DFT results

When Fe$_{3}$TiO$_{6}$ (space group #1) is calculated with r2SCAN+U, the volume per atom is 10.4 Å³ per atom.